Calculated properties

rev-vdW-DF2 predicts that MoCrS2Se2 (space group P3m1) has a unit-cell edge length a of 3.183 Å and a cell parameter along the c axis of 12.64 Å.